First-principles data

Formula & Symmetry & System & Theory & Remark & Result \\
\hline
Mg2SnSiO6 & R3 & - & rigid-ion Morse (force field) & without LO-TO splitting & highest-frequency Γ mode without LO–TO splitting 830 cm-1 \\
TiP-type MoC & - & - & LDA & - & density of states N(E) averaged over approximately EF ± 0.2 eV 0.328 states/eV per atom \\
Ba3SrBi2 & Immm & (010) biaxial strain, ε = -1.5% & PET-OMat-S (machine-learned potential) & - & volume 44.4 Å^3/atom \\
HfNbGe2Si2 & C2 & - & MACE-MPA-0 (machine-learned potential) & - & volume 16.2 Å^3/atom \\